Computed values

* bare W(110), ordered monolayer of the phosphonic acid C11H25O3P (R-PO(OH)2 → RPO3H* + ½ H2, R = undecyl), 4.72 molecules per nm², 1 per cell: BEEF-vdW on rev-vdW-DF2 geometries (remark: not checked against measurements) reaction energy per molecule (from the uncoated surface and the gas, negative if favourable) -3.00 eV, work function of the uncoated surface 5.07 eV
* the gas-phase reaction AlHBr2 → AlHBr + Br: a collision-limit estimate on r²SCAN-D4//PBE0-D3(BJ) (remark: not checked against measurements) log10 of an upper bound on the high-pressure rate constant in s⁻¹ (200 °C) -28.9, log10 of an upper bound on the high-pressure rate constant in s⁻¹ (300 °C) -20.9, log10 of an upper bound on the high-pressure rate constant in s⁻¹ (400 °C) -15.4
* the reaction Al(Me-amd)(CH3)2* → Al(CH3)2* + Me-amd* on Al-terminated RuAl(100), Me-amd: N,N'-dimethylacetamidinate: harmonic transition-state theory on r²SCAN+rVV10//rev-vdW-DF2 (remark: the same calculation in rev-vdW-DF2 missed its lab check on barriers) log10 of the forward rate constant in s⁻¹ (200 °C) 6.4, log10 of the forward rate constant in s⁻¹ (300 °C) 7.9, log10 of the forward rate constant in s⁻¹ (400 °C) 9.0, log10 of the backward rate constant in s⁻¹ (300 °C, per site at unit coverages) 7.2, log10 of the reaction probability per collision from the gas (300 °C) 0.0
* SiH3F adsorbed on Si-terminated NiSi2(111): r²SCAN+rVV10//rev-vdW-DF2 (remark: the same calculation in rev-vdW-DF2 missed its lab check) adsorption energy (negative if bound) -0.25 eV, formation energy (against HF(g), SiH4(g) and H2(g)) -1.41 eV